Computed values

Task: estimate the DD-PBE0 on HSE06 geometries result for a defect pair of a substitutional S impurity and a H interstitial (S_Si–H_i) in diamond cubic Si (Fd-3m, cubic) (charge 0, spin 1/2, about C3v symmetry, nucleus: S with 3 Si at 2.33 to 2.34 Å, part of the defect, 2.33 Å from the atom with the most spin) (remark: the cell is far too small for this state; the isotropic part lacks core polarization).
Answer: ³³S Fermi contact hyperfine coupling 155 MHz and uniaxial hyperfine constant (A∥ − a)/2 of sulfur-33 2.37 MHz

Task: estimate the hybrid DFT (HSE06) result for a defect pair of Si-site P and O-site S (P_Si–S_O) in low quartz (SiO2) (charge 0, spin 1/2, about C1 symmetry, nucleus: S with 1 Si at 2.06 Å and 1 P at 2.23 Å, part of the defect, 2.23 Å from the atom with the most spin) (remark: this charge is never the stable one; the isotropic part lacks core polarization).
Answer: ³³S Fermi contact hyperfine coupling 34.5 MHz and uniaxial hyperfine constant (A∥ − a)/2 of sulfur-33 39.2 MHz

Q: What does hybrid DFT (HSE06) give for a defect pair of C-site S and an O interstitial (S_C–O_i) in 4H-SiC (4H polytype, charge +1, spin 1/2, on the quasi-cubic site of C, about C1 symmetry, nucleus: S with 4 Si at 2.17 to 2.30 Å, part of the defect, 5.59 Å from the atom with the most spin) (remark: this charge is never the stable one; the isotropic part lacks core polarization)?
A: The ³³S Fermi contact hyperfine coupling is 0.56 MHz and the uniaxial hyperfine constant (A∥ − a)/2 of sulfur-33 is 0.14 MHz.

Q: What does r²SCAN on HSE06 geometries give for a defect pair of Zn-site Cu and O-site S (Cu_Zn–S_O) in wurtzite ZnO (charge 0, spin 1/2, about Cs symmetry, nucleus: S with 1 Cu at 2.22 Å and 3 Zn at 2.25 to 2.26 Å, part of the defect, 2.22 Å from the atom with the most spin) (remark: the isotropic part lacks core polarization)?
A: The ³³S Fermi contact hyperfine coupling is 40.5 MHz and the uniaxial hyperfine constant (A∥ − a)/2 of sulfur-33 is 15.2 MHz.